DFT results

We ran PET-OMat-S (machine-learned potential) on AgPbN (P63mc) and found that its lowest zone-center optical phonon frequency (negative if imaginary) is -30.74 cm⁻¹.

We ran PET-OMAD-S+D3(BJ) (machine-learned potential) on CuI (P4/nmm) (+2% uniaxial strain along [110]) and found that its lowest zone-center optical phonon frequency (negative if imaginary) is 18.24 cm⁻¹.

When CuCd2GaS4 (I-42m) ((100)-plane biaxial strain: -3.6%) is calculated with DFT (PBE), the lowest zone-center optical phonon frequency (negative if imaginary) is 58.10 cm⁻¹.

When ScLuO3 (P3m1) ((0001)-plane biaxial strain: +0.8%) is calculated with DFT (PBEsol), the lowest zone-center optical phonon frequency (negative if imaginary) is 150.1 cm⁻¹, the average ε∞ is 4.776, the orientationally averaged refractive index in the long-wavelength limit is 2.185 and the refractive index difference ne − no is -0.058.

In the lab, BaZrO3 (Pm-3m) shows an electronic permittivity of 4. We ran DFT (PBEsol) on cubic BaZrO3 (Pm-3m) (starting from the Pm-3m structure) and found that its lowest zone-center optical phonon frequency (negative if imaginary) is 88.59 cm⁻¹, its average ε∞ is 4.934, its orientationally averaged refractive index in the long-wavelength limit is 2.221 and its refractive index difference ne − no is 0.000.

When InGaAlP3 (P3m1) (-1.5% [1-100] uniaxial strain) is calculated with GFN1-xTB (tight binding), the lowest zone-center optical phonon frequency (negative if imaginary) is 49.32 cm⁻¹.

When body-centered tetragonal ZnO is calculated with DFT-LDA, the lowest zone-center optical phonon frequency (negative if imaginary) is 47.88 cm⁻¹.

When HfZrSe4 (P-3m1) ((0001)-plane biaxial strain: -1%) is calculated with PBE+D3(BJ), the lowest zone-center optical phonon frequency (negative if imaginary) is 27.06 cm⁻¹.

When a two-dimensional crystal of Ga2SeS is calculated with r2SCAN meta-GGA, the lowest zone-center optical phonon frequency (negative if imaginary) is 64.75 cm⁻¹.

We ran DFT (PBEsol) on Al2PAs (R3m) ((0001)-plane biaxial strain: +2.4%) and found that its lowest zone-center optical phonon frequency (negative if imaginary) is 87.53 cm⁻¹ and its average ε∞ is 9.076.

We ran PET-MAD-S 1.6 (machine-learned potential) on MgPbSSe (R3m) and found that its lowest zone-center optical phonon frequency (negative if imaginary) is 68.42 cm⁻¹.

When Ga2AlAs3 (P3m1) is calculated with DFT (PBEsol), the lowest zone-center optical phonon frequency (negative if imaginary) is 56.43 cm⁻¹.

When a two-dimensional crystal of InTe (constrained to the InSe lattice) is calculated with PBE+D4, the lowest zone-center optical phonon frequency (negative if imaginary) is 26.75 cm⁻¹.

We ran PET-OMat-S (machine-learned potential) on HfRuN2 (P4/mmm) and found that its lowest zone-center optical phonon frequency (negative if imaginary) is -128.0 cm⁻¹.

We ran DFT (PBEsol) on PtNi3Al4 (R3) and found that its lowest zone-center optical phonon frequency (negative if imaginary) is 135.1 cm⁻¹.

When ScInN2 (Pmn21) is calculated with r2SCAN meta-GGA, the lowest zone-center optical phonon frequency (negative if imaginary) is 100.1 cm⁻¹, the average ε∞ is 6.352 and the orientationally averaged refractive index in the long-wavelength limit is 2.520.